Simulation summary

According to r2SCAN, GdBiV5O14(AsO4) (C2) has a bulk modulus of 47 GPa.
According to r2SCAN, orthorhombic HfTa₂O₇ (#46) has a bulk modulus of 165 GPa.